First-principles data

Calculations on BiIn$_2$LaTe$_4$ (P2/m, No. 10) with DFT-PBEsol yield a VRH Poisson's ratio of 0.268, a polycrystalline P-wave velocity of 2.880 km s⁻¹, a transverse sound velocity v$_t$ of the polycrystalline aggregate of 1.621 km s⁻¹ and a θ$_D$^el of 166.3 K.
Calculations on K$_2$S$_6$TaZr (Fm$\bar{3}$m, No. 225) with DFT-r2SCAN yield a VRH Poisson's ratio of 0.277, a polycrystalline P-wave velocity of 5.918 km s⁻¹, a transverse sound velocity v$_t$ of the polycrystalline aggregate of 3.284 km s⁻¹ and a θ$_D$^el of 377.2 K.